Simulation summary

| compound | symmetry | functional | result | measured |
|---|---|---|---|---|
| In1 Te1 | C2/m | r2SCAN+rVV10 | density ρ 5.66 g cm⁻³; decomposition energy ΔE$_{d}$ (compound minus competing phases) 5 meV per atom; crystal binding energy relative to isolated atoms 2.99 eV atom⁻¹ | In1 Te1 (tetragonal, I4/mcm): density = 6.29 g/cm³ |
| Al2 Rh1 Zn1 | P4/mmm | r2SCAN meta-GGA | density ρ 6.59 g cm⁻³; decomposition energy ΔE$_{d}$ (compound minus competing phases) 94 meV per atom; crystal binding energy relative to isolated atoms 4.09 eV atom⁻¹; electronic DOS g(E$_{F}$) 0.34 per eV per atom | - |